Computed values

A defect pair of P on the C site and the H interstitial in 4H-silicon carbide (C k-site, spin moment 0 μB at q = +2, 1 μB at q = +1, not the ground-state structure at q = +1 but a metastable one) was studied in r²SCAN (remark: one charge is never the lowest (negative U); it has rearranged away from the named sites; the pair isn't bound at some charges; from an extrapolated curve; such values missed their lab check), where its lattice relaxation energy in charge state +1, starting from the relaxed structure of charge state +2 equals 0.32 eV and its S (q = +1, from the q = +2 geometry) equals 5.4.